First-principles data

DFT-r2SCAN predicts that NpMg2K3S6 (C2/m, No. 12) has a volume of 23.8 Å³ per atom.
DFT-r2SCAN predicts that Ga4Sr5 (C2/m, No. 12) has a volume of 32.7 Å³ per atom.
DFT-r2SCAN gives MnNi4Au (F-43m) a volume of 12.3 Å³ per atom.
DFT-r2SCAN gives Ti2IrCu (P4/mmm) a volume of 14.6 Å³ per atom.